We ran PET-MAD-S 1.6 (machine-learned potential) on Al2B4As3Sb3 in P3m1, trigonal and found that its elastic constant C44 is 53.50 GPa, its Poisson's ratio (Hill average) is 0.214, its Vickers hardness (empirical estimate) is 9.562 GPa, its longitudinal speed of sound in a polycrystal is 5.887 km/s, its transverse speed of sound in a polycrystal is 3.550 km/s and its elastic Debye temperature is 438.5 K. We ran PET-MAD-S 1.6 (machine-learned potential) on Hg4Se3Te in R-3m and found that its lowest optical phonon at the zone centre (negative if imaginary) is -70.51 cm⁻¹. When Pb2CdSnTe4 in R3m, rhombohedral (+2% strain along the [0001] axis, no transverse cell relaxation) is calculated with PBEsol, the energy relative to the unstrained cell is 2.484 meV/atom and the uniaxial stress, positive in tension is 1.266 GPa. When Sn4GeSi3 in R3m is calculated with r2SCAN, the lattice constant a is 4.247 Å, the lattice constant c is 42.32 Å, the density is 4.761 g/cm³ and the mean distance to the nearest neighbour is 2.562 Å. We ran SOGGA on Ca2PdAu in Fm-3m and found that its volume is 21.7 Å³ per atom. We ran HSE06 on Ag2BiGaSe4 in I-4, tetragonal and found that its formation energy is -0.38 eV per atom. We ran PET-OMat-S (machine-learned potential) on Cr4NiGaS8 in F-43m, cubic and found that its formation energy is -0.69 eV per atom. We ran HSE03 on Ta3AlC in Cmcm, orthorhombic (at the lattice parameters of Ta3GaC) and found that its density of states within about 0.2 eV of the Fermi level is 0.318 states/eV per atom. We ran PBEsol on AgAlCl4 in I-4, tetragonal and found that its bulk modulus is 6 GPa. When SrZn2GaGe in Imm2, orthorhombic is calculated with PBEsol, the volume is 19.6 Å³ per atom. When ordered Ge0.2Si0.8C in P3m1, trigonal is calculated with LDA, the hole mass (harmonic mean over directions) is 0.586 m_e. We ran vdW-DF-cx on SrPbP in P4/nmm and found that its theoretical band gap is 0.00 eV. We ran HSE06 on ordered Ga0.2Sc0.6In0.2N in Imm2, orthorhombic and found that its formation energy is -1.17 eV per atom. We ran GLLB-SC on ordered CdS0.25Se0.5Te0.25 in P-4m2, tetragonal and found that its theoretical smallest direct gap is 1.215 eV. We ran HSE06+D3(BJ) on ordered Hf0.5Ti0.5S0.25Se1.75 in P3m1, trigonal (biaxially strained by +1% in the (0001) plane) and found that its theoretical band gap is 0.28 eV. We ran rVV10 on tellurantimony (Sb2Te3) (uniaxial strain ε = -1.6% along [1-100]) and found that its theoretical band gap is 0.00 eV. Experiment gives unstrained Sb2Te3 (tetradymite, R-3m) a band gap of 0.3 eV (298 K).